Computed values

Calculations on a Ga atom (neighbours O at 1.80, 1.81, 1.84 and 1.95 Å; nearest metal Zn at 3.06 Å; 2.32 Å from the defect) at interstitial H (charge +1; as a hydroxyl; nearest metals Ga at 2.3 Å, Zn at 2.6 Å, Zn at 2.9 Å, Zn at 3.6 Å and Zn at 3.6 Å) in a-InGaZnO4 (low density, 5.53 g/cc) with LAK ΔSCF on r2SCAN geometries (remark: not checked against measurements; a learned potential made the glass; includes a lasting rearrangement of the glass; without the cell's charged background, about 0.2 eV higher per unit of positive charge) yield a core-level Ga 2p binding-energy shift (relative to its element's mean in the defect-free film) of -0.09 eV.